{"formula": "Mo₂TiC₂", "sg": "C2/c, no. 15", "xc": "DFT-r2SCAN", "volume per atom [Å3/atom]": 11.7}
{"formula": "Ca₄SrSe₅", "sg": "C2/m, no. 12", "xc": "r²SCAN+rVV10", "main component Vzz of the EFG tensor at Sr [×10²¹ V/m²]": 0.71, "EFG asymmetry parameter η at the Sr site": 0.37, "magnitude of CQ(Sr) [MHz]": 5.21, "position of the highest-frequency peak in the strontium NQR spectrum [MHz]": 0.859}
{"formula": "MnCsBr₂Cl", "sg": "P4/mmm, no. 123", "xc": "r²SCAN+U+rVV10", "main component Vzz of the EFG tensor at Cl [×10²¹ V/m²]": 11.3, "EFG asymmetry parameter η at the Cl site": 0.00, "magnitude of CQ(Cl) [MHz]": 22.2, "position of the highest-frequency peak in the chlorine NQR spectrum [MHz]": 11.1}
{"formula": "PuTe₂O₆", "sg": "P2₁/c, no. 14", "xc": "DFT-r2SCAN", "incompressibility [GPa]": 48}